Compound & Space group & Case & Functional & Remark & Specific surface energy [J m⁻²] \\
\hline
ε-Cu$_3$Sn & #59 & (100) surface, 8.5 Å thick film & r2SCAN+rVV10 & doubtful: it includes the strain energy of another functional's geometry & 1.2 \\
CoAg & #187 & (11$\bar{2}$0) surface, 8.1 Å thick film & RPBE & doubtful: it includes the strain energy of another functional's geometry & 0.9 \\